First-principles data

Formula & Space group & System & Method & Remark & Result \\
\hline
Si$_{2}$H$_{6}$ adsorbate on Ru(0001) predosed with 1.3 hfac per square nanometre & - & 1.59 nm² cell, hfac: hexafluoroacetylacetonate & rev-vdW-DF2 & an adsorbed state may be short-lived; only a state on top of the layer, and a chemisorbed one may have been missed; it may split as it lands & net charge of the adsorbed species by Bader analysis 0.03 e; adsorption-induced work function shift Δφ -0.08 eV; highest harmonic vibrational frequency of the adsorbate 2174 cm^-1 \\
amorphous Al2O3 on β-Ga2O3(-201) & - & O atom (bonded to 3 Ga at 1.88 to 1.91 Å; 2.7 Å from the defect's centre; 1.0 Å into the β-Ga2O3 from the interface) at interstitial H (charge -1; 1.1 Å into the amorphous Al2O3 from the interface) in a stack & r2SCAN ΔSCF on HSE06 geometries & atoms' shifts narrowly missed their lab check; one small model of the interface; the glass has partly ordered & ΔE$_{B}$(O 1s) relative to the same atom in the defect-free system -0.64 eV \\
a-In-Zn-O (cation ratio In:Zn = 1:2) & - & Zn atom (neighbours O at 1.92, 1.93 and 1.95 Å; H at 1.68 Å; nearest metal In at 2.99 Å; 1.68 Å from the defect) at an O vacancy holding two H (charge 0; as two H on metals; the missing O was bonded to 2 In and 1 Zn; nearest metals Zn at 1.8 Å, In at 1.9 Å, In at 2.4 Å, In at 3.1 Å and Zn at 3.6 Å) & LAK on r2SCAN geometries & such values missed their lab check; a learned potential made the glass & ⁶⁷Zn NQCC (C_Q) 15.0 MHz; EFG asymmetry parameter η 0.75 \\
reconstructed OH-terminated amorphous SiO$_{2}$ surface with 5.5 HF/nm² added & - & recoil ejection of SiF3 from the surface, individual trajectory after a 23.74 eV surface-normal kick toward the vacuum on SiF$_{3}$ as a whole, linked to the slab by 2 Si–O bonds, its Si located 1.77 Å below the uppermost atom, 1.45 nm² cell at 0 K & r2SCAN molecular dynamics & a learned potential made the glass & SiF$_{3}$ kinetic energy perpendicular to the surface at 7.34 fs 21.52 eV; SiF$_{3}$ kinetic energy perpendicular to the surface at 14.55 fs 17.93 eV; SiF$_{3}$ kinetic energy perpendicular to the surface at 22.77 fs 14.47 eV; SiF$_{3}$ kinetic energy perpendicular to the surface at 32.82 fs 11.18 eV; SiF$_{3}$ kinetic energy perpendicular to the surface at 42.44 fs 8.66 eV; SiF$_{3}$ kinetic energy perpendicular to the surface at 55.77 fs 6.05 eV \\
monoclinic HfO$_{2}$ & - & substitutional strontium impurity at the hafnium site adjacent to copper at an interstitial site (Sr$_{\mathrm{Hf}}$–Cu$_{\mathrm{i}}$), charge +1, atom: O with 1 Cu at 1.83 Å, 2 Hf at 2.07 to 2.25 Å and 1 Sr at 2.37 Å, 1.8 Å from the defect & HSE06 ΔSCF on r2SCAN geometries & such values missed their lab check & oxygen 1s core-electron binding energy minus its value at the same site in the defect-free lattice 0.73 eV; O 1s binding energy minus its site-averaged value in the defect-free lattice 0.47 eV \\
Si dangling bond (backed by two Si and one Ge) with added Cl near the interface of SiO2 on Si0.5Ge0.5(001) strained to Si & - & 0.8 angstroms inside the Si$_{0.5}$Ge$_{0.5}$ from interface 2 & r2SCAN meta-GGA & one site in one model; shallow levels aren't counted; a lower structure may be missing & charge state stable throughout the band gap of Si$_{0.5}$Ge$_{0.5}$ 0.00 e \\
α-Al2O3 & R-3c & Hf on Al's site next to a vacancy of Al, charge +2, spin 2, about C1 symmetry, nucleus: O with 3 Al at 1.90 to 2.05 Å, 2.84 Å from the atom with the most spin & HSE06 hybrid DFT & the ground state is unsure & oxygen-17 hyperfine interaction tensor eigenvalue closest to zero 16.4 MHz; ¹⁷O principal hyperfine coupling constant (middle by magnitude) 17.7 MHz; ¹⁷O A-tensor eigenvalue of largest magnitude -74.8 MHz; core spin-polarisation contribution to A$_{iso}$(¹⁷O) 26.2 MHz \\
gas-phase dissociation ScCl2(NMe2)⁻ → ScCl2⁻ + NMe2 & - & - & ωB97M-V//ωB97X-D3(BJ) & not checked against measurements & energy change on dissociation at 0 K 3.38 eV \\